Simulation summary

According to r²SCAN+rVV10, the reaction BCl3(g) → BCl2* + Cl* (dissociative adsorption) at the two atoms of one dimer (bare Si and bare Si) on otherwise Cl-covered Si(001)-2×1 (2.36 nm² cell) (remark: not checked against measurements) has a pre-reaction adsorption energy (negative = energetically favorable) of -0.32 eV and a reaction energy ΔE_r with respect to the isolated reactants of -2.28 eV.
At the RPBE//r²SCAN+rVV10 level, the etch step (*O)2GeF2 + H2O(g) → (*O)GeF2(OH) + *OH (H2O breaking the Ge-O back bond; once the site has reacted with 1 HF; Ge in place of the reacting Si atom) on hydroxylated (101) face of α-cristobalite (SiO2) bearing 4.9 Q³ silanols per nm² (1.63 nm² cell) (remark: not checked against measurements) shows an energy of adsorption before reaction (negative = favourable) of 0.12 eV, a ΔE_rxn from isolated reactants to product of 0.46 eV and an energy of reaction from isolated reactants to product at the most favorable site sampled of -0.11 eV.